First-principles data

We ran AM05 on Ag5LiO8Sb2 [P-4] and found that its volume is 14.7 Å³ per atom.
When MoTa4Ti [C2/m] (+0.75% [100] uniaxial strain) is calculated with HSE06, the volume is 17.5 Å³ per atom.